First-principles data

CdS3Sn (R32, rhombohedral) (+1.5% shear deformation between [0001] and [11-20]) was studied in DFT-PBEsol (remark: doubtful: the k-mesh, or the interpolation on it, may be too coarse), where its D(E) averaged from about 0.2 eV below to about 0.2 eV above E_F equals 0.017 states/eV per atom.

Within r2SCAN+rVV10, In2NSb (P-4m2, tetragonal) (remark: doubtful) is found to have a D(E) averaged from about 0.2 eV below to about 0.2 eV above E_F of 0.383 states/eV per atom.

Ti (P6/mmm) (+1.6% biaxial strain in the (11-20) plane, other dimensions held) was studied in DFT-PBE, where its D(E) averaged from about 0.2 eV below to about 0.2 eV above E_F equals 1.028 states/eV per atom, its E_strained − E_unstrained equals 7.455 meV atom⁻¹ and its average in-plane normal stress (+ tensile, − compressive) equals 4.127 GPa.

Within DFT (LDA), LaYSb2 (P4/mmm) is found to have a D(E) averaged from about 0.2 eV below to about 0.2 eV above E_F of 0.136 states/eV per atom, a Voigt–Reuss–Hill shear modulus of 36.98 GPa, a Hill Young's modulus E_H of 93.27 GPa, an elastic modulus C11 of 112.0 GPa, an elastic modulus C12 of 67.91 GPa and an elastic modulus C13 of 15.05 GPa.

Co4NiY (P-6m2, hexagonal) (+4.5% shear deformation between [11-20] and [0001]) was studied in DFT-PBE, where its D(E) averaged from about 0.2 eV below to about 0.2 eV above E_F equals 1.360 states/eV per atom, its spin polarization near the Fermi level equals -74.63 %, its maximum site-projected spin moment equals 1.517 Bohr magnetons, its E_strained − E_unstrained equals 3.493 meV atom⁻¹ and its shearing stress (τ) equals 1.927 GPa.

Within optB86b-vdW, Co2IrRh (Cm, monoclinic) (uniaxial [010] strain of +2%) is found to have a D(E) averaged from about 0.2 eV below to about 0.2 eV above E_F of 1.455 states/eV per atom, a ⟨v_F⟩ of 3.071 10⁵ m/s, a spin polarization near the Fermi level of -8.49 % and a maximum site-projected spin moment of 1.144 Bohr magnetons.

Within DFT-PBE, ZrTiSi4 (F222) (-2.4% uniaxial strain along [100]) is found to have a D(E) averaged from about 0.2 eV below to about 0.2 eV above E_F of 0.359 states/eV per atom, an E_strained − E_unstrained of 8.054 meV atom⁻¹ and a σ (uniaxial, tension positive) of -6.919 GPa.

Within DFT-PBE, cubic perovskite O3RuSr (remark: not the ground state) is found to have a D(E) averaged from about 0.2 eV below to about 0.2 eV above E_F of 0.408 states/eV per atom, a spin polarization near the Fermi level of -9.09 % and a ΔE (vs. C2/m phase) of 8.17 meV atom⁻¹.